Computed values

With HSE06, we obtain for MgPb2Sn3Te6 (space group C2/m) a calculated largest gap near EF of 0.743 eV and a calculated ε(lowest unoccupied) − ε(highest occupied) of 0.743 eV.
With PBE0, we obtain for an indium dopant on a lead site in Pb2Bi2Se5 (space group #164) (sublattice concentration 1/8) (remark: doubtful: the run may have ended in a false, metastable or unconverged electronic or spin state) a calculated largest gap near EF of 0.740 eV, a calculated ε(lowest unoccupied) − ε(highest occupied) of 0.000 eV, a net spin magnetic moment per cell of 0.500 μB and a largest on-site spin moment of 0.146 μB.
Calculations on a neutral vacancy on the manganese sublattice in RaMn2O3 (space group #12) (36 atoms per supercell) with DD-PBE0 yield a calculated largest gap near EF of 2.167 eV, a calculated ε(lowest unoccupied) − ε(highest occupied) of 2.167 eV, a net spin magnetic moment per cell of 3 μB and a largest on-site spin moment of 4.190 μB.
With r²SCAN, we obtain for a bismuth dopant on a tellurium site (site 2 of 5) in Ga3AlSeTe5 (space group #8) (sublattice concentration 1/15) a calculated largest gap near EF of 1.051 eV and a calculated ε(lowest unoccupied) − ε(highest occupied) of 0.000 eV.
With HISS, we obtain for an indium dopant on an aluminum site in Rh2O3(II)-type Al2O3 (sublattice concentration 1/16) (remark: doubtful: the cell isn't fully relaxed) a calculated largest gap near EF of 8.121 eV and a calculated ε(lowest unoccupied) − ε(highest occupied) of 8.121 eV. In experiments on undoped Al2O3 (phase not stated), the band gap is 8.7 eV.
Calculations on CeTi2O6 (space group #162) with GGA-PBEsol yield a calculated largest gap near EF of 1.705 eV and a calculated ε(lowest unoccupied) − ε(highest occupied) of 1.705 eV. When CeTi2O6 (C2/m) is measured, the band gap is 2.7 eV.
Calculations on an iridium dopant on a silicon site in SiO2 (space group #182) (sublattice concentration 1/12) with r²SCAN yield a calculated largest gap near EF of 2.300 eV and a calculated ε(lowest unoccupied) − ε(highest occupied) of 1.160 eV. Experiment gives undoped SiO2 (α-quartz, P3121) a band gap of 8.9 eV.
With GW (G0W0 from PBE), we obtain for Al2BP2As (space group #156) a calculated largest gap near EF of 1.738 eV and a calculated ε(lowest unoccupied) − ε(highest occupied) of 1.738 eV.